Q: What does PBEsol give for HgPb₂CdS₃Se (space group Pm)?
A: The formation energy is -0.38 eV/atom.

Q: What does SCAN give for zinc blende GaN (space group F4̄3m) (biaxially strained by -0.8% in the (001) plane)?
A: The calculated band gap is 2.25 eV.
When unstrained GaN (zinc-blende, F-43m) is measured, the band gap is 3.27 eV (approximate value).

Q: What does r²SCAN give for Ge₈S₃Se₄Te (space group R3m)?
A: The lowest optical phonon at the zone centre (negative if imaginary) is 24.94 cm⁻¹, the mean lattice thermal conductivity at 300 K is 1.366 W/(m K), the lattice thermal conductivity across the c axis at 300 K is 1.734 W/(m K), the lattice thermal conductivity along the c axis at 300 K is 0.631 W/(m K) and the mean lattice thermal conductivity at 300 K with a single isotope of each element is 1.375 W/(m K).

Q: What does PBEsol give for GaCuBeS₃ (space group Cm)?
A: The electron effective mass is 0.23 m_e.

Q: What does r²SCAN give for W₃Mo₂C₅ (space group Amm2) (cell parameters taken from Ta₂W₃C₅)?
A: The mean distance to the nearest neighbour is 2.220 Å and the mean distance from the Mo site to its 6 nearest neighbours is 2.235 Å.

Task: estimate the HSE06 result for Ruddlesden–Popper Ti₂Sr₃O₇ (space group I4/mmm) (biaxially strained by -0.8% in the (001) plane).
Answer: calculated band gap 3.48 eV
Experimentally, unstrained Ti2Sr3O7 (layered perovskite, I4/mmm) has a band gap of 3.2 eV.

Q: What does HSE06 give for CdZn₅MgSe₇ (space group Cm)?
A: The lowest optical phonon at the zone centre (negative if imaginary) is 35.36 cm⁻¹.

Task: estimate the r²SCAN result for Al₄NP₂As (space group Pmm2) (under uniaxial strain of +0.5% in the [001] direction) (remark: without LO-TO splitting).
Answer: highest zone-center phonon 541 cm-1